First-principles data

compound & space group & method & lowest Γ-point phonon frequency excluding acoustic modes (imaginary reported as negative) [cm⁻¹] \\
\hline
In$_4$NAs$_2$P & P3m1 & DFT (PBEsol) & 31.91 \\